DFT results

formula  space group  case  functional  remark  result
Ti3SiC2  P63/mmc  Cu_{i}  r2SCAN  not checked against measurements  solution energy of Cu relative to bulk Cu 0.68 eV
TaN  P-6m2  Co_{N}  r2SCAN  not checked against measurements  solution energy of Co relative to bulk Co and N2 8.51 eV
CoSi  P213  F at a vacancy trap on the Co sublattice, fluorine absorbed from gaseous F2 at a site bordered by 1 Si, counting the cost of creating the vacancy by moving one Co to its elemental phase  PBEsol on rescaled r²SCAN geometries  not checked against measurements  solution energy E_sol excluding zero-point energy 1.51 eV; ZPE-corrected solution energy (ZPE from r2SCAN) 1.53 eV
TiC  Fm-3m  B at a vacancy trap on the C sublattice, relative to the defect-free crystal, B adjacent to 6 Ti, B2H6 as B source and H2 as by-product, pure C as reservoir for the removed C  r2SCAN  not checked against measurements  solution energy E_sol excluding zero-point energy 1.45 eV; zero-point-corrected energy of solution ΔE_sol 1.13 eV